Calculated properties

Calculations on PbSrZrSnO6 [F-43m] with rVV10 yield an E_f of -2.52 eV atom⁻¹.

Calculations on calcium titanate [Pm-3m] with LDA yield an E_f of -3.52 eV atom⁻¹. In the lab, CaTiO3 (perovskite, Pnma) shows a formation enthalpy of -1658.5 kJ/mol (298 K).

With PET-OMat-S (machine-learned potential), we obtain for Ti5CoAl10 [P4mm] an E_f of -0.41 eV atom⁻¹.

Calculations on AlInGa2O6 [Cm] with GGA-PBE yield an E_f of -1.98 eV atom⁻¹.